First-principles data

Calculations on hexagonal MoS2(0001)/orthorhombic PbBr2(001) with r²SCAN+rVV10 yield an interface separation energy of 0.26 J/m^2, a shortest interfacial contact distance of 3.33 Å and an interface dipole of 0.05 eV. Calculations on cubic ScF3(100)/spinel Co3O4(100) with r²SCAN+rVV10 yield an interface separation energy of 1.79 J/m^2, a shortest interfacial contact distance of 1.87 Å and an interface dipole of 2.03 eV. Calculations on cubic ErSb(100)/rock-salt SrPo(100) with r²SCAN+rVV10 (remark: this method failed a lab check: work of separation) yield an interface separation energy of 0.45 J/m^2. With r²SCAN+rVV10, we obtain for orthorhombic Cu2SnTe3(010)/orthorhombic GeSe(001) (remark: this method failed a lab check: work of separation) an interface separation energy of 0.31 J/m^2. Calculations on P2/c InNbO4(010) on I41/a BaWO4(101) with r²SCAN+rVV10 yield an interface separation energy of 0.72 J/m^2, a shortest interfacial contact distance of 2.21 Å and an interface dipole of 1.82 eV. Calculations on tetragonal AgYTe2(100)/TiO2(100) [P4_2/mnm] with r²SCAN+rVV10 yield an interface separation energy of 0.68 J/m^2, a shortest interfacial contact distance of 2.19 Å and an interface dipole of 0.38 eV. With r²SCAN+rVV10, we obtain for bcc W(110)/tetragonal PbTiO3(100) (remark: this method failed a lab check: work of separation) an interface separation energy of 2.25 J/m^2. With r²SCAN+rVV10, we obtain for orthorhombic LiC(101)/monoclinic Sc2Si2O7(110) an interface separation energy of 0.79 J/m^2, a shortest interfacial contact distance of 1.83 Å and an interface dipole of -1.10 eV. With r²SCAN+rVV10, we obtain for cubic Ir(111)/α-MoGe2(001) an interface separation energy of 4.27 J/m^2, a shortest interfacial contact distance of 2.44 Å and a contact potential Vc of 1.36 eV. Calculations on rhombohedral SrCN2(01-12)/perovskite YScO3(100) with r²SCAN+rVV10 yield an interface separation energy of 1.26 J/m^2, a shortest interfacial contact distance of 2.37 Å and an interface dipole of -0.48 eV. Calculations on tetragonal Ti5Se4(110)/hexagonal PtSn(10-10) with r²SCAN+rVV10 yield an interface separation energy of 1.04 J/m^2, a shortest interfacial contact distance of 2.78 Å and a contact potential Vc of -1.03 eV. With r²SCAN+rVV10, we obtain for β′-NbRu(111)/rhombohedral KHoS2(10-14) (remark: this method failed a lab check: work of separation) an interface separation energy of 1.79 J/m^2.